crystal; case; method; remark; final-state (screening) part of the Zn 2p3/2 shift (relative to the substrate's own line) [eV]
hydroxylated (0001) slab of wurtzite ZnO (bridging OH: 5.6 nm⁻²); "surface Zn atom (bonded to 4 O; 1.4 Å below the adsorbate-free surface's top heavy atom) beside the adsorbed product of the step O-ZnEt* + OH → O-Zn(OH)* + Et (earlier: ZnEt2 binds at O-H and loses Et as C2H6), surface coverage 0.92 nm⁻²"; r2SCAN ΔSCF on r2SCAN+rVV10 geometries; "its lab check passed, but had no case like this; the slab has an unscreened polarization field; the product may have lower forms"; 0.16